Compound; Symmetry; Functional; Energy of formation [eV per atom]
HgRuF5; C2/c; r2SCAN+rVV10; -1.74
La2YScS6; P21/c; r²SCAN; -2.42
NaSn2F5; P42/nbc; r²SCAN; -2.58
ScPtAuIn; F-43m; r²SCAN; -0.83
elemental silicon; Cm; r²SCAN; 0.09
RhBiSb; P21/c; r²SCAN; -0.34
Rh4CuAl5; P4/mmm; r²SCAN; -0.98
MnVO4; C2/m; r2SCAN+U; -2.19
AgScSe2; P-3m1; r²SCAN; -1.28
HoFe4Al8; I4/mmm; r²SCAN; -0.38
Ti3V3Ga2; Pmm2; r²SCAN; -0.29
Ag2PdO2; Immm; r²SCAN; -0.32